{"formula": "YNiB₂", "sg": "Amm2", "xc": "RPA@r2SCAN", "ΔE_f [eV/atom]": -0.36}
{"formula": "Ti₃Mo₃Ge₂Si", "sg": "P6̄2m", "xc": "HSE06", "ΔE_f [eV/atom]": -0.58}
{"formula": "Hf₂ZrPtSe₇Te", "sg": "Pm", "xc": "SG4", "remark": "doubtful: it includes the strain energy of another functional's geometry", "ΔE_f [eV/atom]": -0.98}
{"formula": "Be₅S₄Te", "sg": "I4̄m2", "xc": "GGA-PBEsol", "ΔE_f [eV/atom]": -0.89}
{"formula": "MoW2Ru3Ni6", "sg": "C2/m", "xc": "GGA-PBEsol", "ΔE_f [eV/atom]": -0.05}
{"formula": "Pb₂TeSe₄S₂", "sg": "C2", "xc": "rVV10", "ΔE_f [eV/atom]": -0.14}
{"formula": "PtTeCl₂", "sg": "P1̄", "xc": "rVV10", "ΔE_f [eV/atom]": -0.61}
{"formula": "ZrFeNiSi₂", "sg": "I4̄m2", "xc": "r2SCAN+rVV10", "ΔE_f [eV/atom]": -0.68}